First-principles data

clean (100) surface of TiN, surface Ti atom (bonded to 5 N, and to O of the adsorbate; 0.1 Å below the adsorbate-free surface's top heavy atom) beside intact adsorbed SiMe3(OEt), coverage 0.86 per nm²; r2SCAN ΔSCF on r2SCAN+rVV10 geometries (remark: its lab check passed, but had no case like this; its calibration, in a metal, may not carry over); titanium 2p3/2 electron binding energy below the Fermi level after calibration against a single experimental peak 454.92 eV